ordered In0.5Al0.5P in P-4m2, Se_P
functional: r²SCAN with HSE06 band edges + a hydrogenic model with r²SCAN's band mass
remark: this method missed its lab check
E(+/0) - E_VBM: 2.22 eV
E_CBM - E(+/0): 0.05 eV
experiment: In0.5Al0.5P (alloy, F-43m): defect level below the conduction band 72 meV (for Se, donor)